Simulation summary

Mg4NiB15 in Cm, monoclinic (near configuration) was studied in PET-OMat-S+D3(BJ) (machine-learned potential) (remark: doubtful: the cells may differ in a second way, such as a distortion that only some of them made, so their differences needn't come from the stated change), where its pair interaction energy (negative = attractive) equals 0.003 eV.

Within r2SCAN+SOC, the (010) surface of HfPdSb in Pnma, orthorhombic (10.9 Å thick film) (remark: doubtful: it includes the strain energy of another functional's geometry) is found to have a surface energy σ of 1.15 J m-2.

Within r2SCAN, the (101) surface of Nb4GaSb2 in I4/mcm, tetragonal (8.9 Å thick film) is found to have an average DOS within approximately ±0.2 eV of the Fermi level of 0.610 states/eV per atom.

The (010) surface of CuCdGaS3 in Cm (7.7 Å film) was studied in HSE06, where its conduction band minimum below the vacuum level equals 3.61 eV.